Calculated properties

With r2SCAN+rVV10, we obtain for the band of the torsion of CH3 bonded to C (one mode per cell) at the reacting site after the step Ru(dmbd)(CO)3 → Ru(dmbd)(CO)2* + CO* (dmbd = 2,3-dimethylbutadiene) on uncovered (110) face of molybdenum (A_cell = 1.1 nm²) (remark: not checked against measurements; the product may have lower forms) an integrated IR absorption intensity per cell, polarised along the surface normal of 0.0 km/mol.

Calculations on the band of the Ga-O stretch of OH bonded to Ga (the higher in wavenumber of 2 such; one mode per cell) at the reacting site before the step O-H* + MoO2Cl2 → O-MoO2Cl* + HCl on a-InGaZnO4 surface at a coverage of 6.9 OH/nm² (A_cell = 1.2 nm²) with rev-vdW-DF2 (remark: not checked against measurements; one small patch, and a learned potential made the glass) yield an integrated IR absorption intensity per cell, polarised along the surface normal of 24 km/mol.

Calculations on the band of the O-H stretch of weakly hydrogen-bonded OH bonded to Hf and two La (one mode per cell) at the reacting site before the step O-HfCl3* + H2O → O-HfCl2(OH)* + HCl (earlier: HfCl4 binds at O-H and loses Cl as HCl) on hydroxylated h-La2O3(0001) (10.0 OH nm⁻²) (A_cell = 1.2 nm²) with GGA-PBEsol (remark: not checked against measurements; one of several forms of this termination) yield an integrated IR absorption intensity per cell, polarised along the surface normal of 18 km/mol.

Calculations on the band of the bend of CH bonded to two C (the 6th highest in wavenumber of 8 such; one mode per cell) at the reacting site after the step O-H* + SiPh(OMe)3 → O-SiPh(OMe)2* + MeOH on low-cristobalite SiO2(101) (single-silanol coverage: 4.9 nm⁻²) (A_cell = 1.6 nm²) with r2SCAN+rVV10 (remark: not checked against measurements; the product may have lower forms) yield an integrated IR absorption intensity per cell, polarised along the surface normal of 0.4 km/mol.

With r2SCAN+rVV10, we obtain for the band of the antisymmetric deformation of SiH3 bonded to Si (mixed with the antisymmetric deformation of SiH3 bonded to Ge; 2 modes per cell) at the reacting site after the step Si2H6(g) → SiH3* + SiH3* (at two bonded surface atoms (bare Si and bare Ge)) on Si(110) with adsorbed H covering the rest of the surface (A_cell = 1.3 nm²) (remark: not checked against measurements; the product may have lower forms) an integrated IR absorption intensity per cell, polarised along the surface normal of 0.4 km/mol.

With rev-vdW-DF2, we obtain for the band of the C-H stretch of CH3 bonded to N (the 2nd highest in wavenumber of 4 such; 4 modes per cell) at the reacting site after the step Ti(NMe2)4 → Ti(NMe2)3* + NMe2* on bare Ru(0001) (1.0 nm² cell) (remark: not checked against measurements; the product may have lower forms) an integrated IR absorption intensity per cell, polarised along the surface normal of 40 km/mol.

Calculations on the band of the bend of GeH bonded to three Ge (2 modes per cell) at the reacting site after the step AsH3(g) → AsH2* + H* (at the two atoms of one dimer (bare Ge and bare Ge)) on clean (2 × 1) Ge(001) surface (A_cell = 2.6 nm²) with r2SCAN+rVV10 (remark: not checked against measurements; the product may have lower forms) yield an integrated IR absorption intensity per cell, polarised along the surface normal of 0.7 km/mol.

Calculations on the band of the antisymmetric Si-N stretch of NH bonded to two Si (3 modes per cell) at the reacting site before the step N-H* + HfI4 → N-HfI3* + HI on β-Si3N4(0001) with 6.0 NH2 and 6.0 NH per nm² (1.5 nm² cell) with GGA-PBEsol (remark: not checked against measurements; less sure, as it couples to atoms that were held; rough, from few k-points) yield an absolute IR intensity A per cell (E ∥ surface, both directions summed) of 1200 km/mol.

With GGA-PBEsol, we obtain for the band of the rock of CH3 bonded to Pt (mixed with the bend of CH bonded to two C and Pt; 6 modes per cell) at the reacting site after the step Pt(MeCp)Me3 → C9H15Pt* + H* (Pt(MeCp)Me3 dissociates at a C-H bond of the ring's methyl) on Ir(111) with fcc-site O at one-quarter-monolayer coverage in a (2×2) arrangement (A_cell = 1.0 nm²) (remark: not checked against measurements; the product may have lower forms) an integrated IR absorption intensity per cell, polarised along the surface normal of 12 km/mol.

Calculations on the band of the O-H stretch of OH bonded to two Al (the lower in wavenumber of 2 such; one mode per cell) at the reacting site before the step O-H* + Ru(EtCp)2 → O-Ru(EtCp)* + EtCpH on hydroxyl-covered (0001) face of alpha-Al2O3 with 15.3 bridged OH groups/nm² (A_cell = 1.4 nm²) with GGA-PBEsol (remark: not checked against measurements) yield an integrated IR absorption intensity per cell, polarised along the surface normal of 6.8 km/mol.

With GGA-PBEsol, we obtain for the band of the O-H stretch of OH bonded to two Zr (one mode per cell) at the reacting site before the step O-H* + SiMe3(NMe2) → O-SiMe3* + HNMe2 on hydroxylated m-ZrO2(001) with 7.5 bridging OH/nm² (A_cell = 1.1 nm²) (remark: not checked against measurements) an integrated IR absorption intensity per cell, polarised along the surface normal of 9.9 km/mol.

With r2SCAN+rVV10, we obtain for the band of the antisymmetric Hf-O stretch of O bonded to four Hf (one mode per cell) at the reacting site before the step O-H* + O-Hf(OH)3* → (O)2Hf(OH)2* + H2O (earlier: HfCl4 binds at O-H and loses Cl as HCl, then H2O replaces the grafted group's Cl with OH, releasing HCl (three times)) on hydroxylated monoclinic HfO2(-111) slab carrying 2.3 bridging and 2.3 terminal OH groups per square nanometer (A_cell = 1.3 nm²) (remark: not checked against measurements; less sure, as it couples to atoms that were held) an integrated IR absorption intensity per cell, polarised along the surface normal of 3.7 km/mol.